Calculated properties

When AgCd2GaTe4 (I-42m) (+0.5% biaxial strain in the (001) plane) is calculated with PBEsol, the frequency of the lowest Γ-point optical mode (negative values denote imaginary frequencies) is 32.51 1/cm.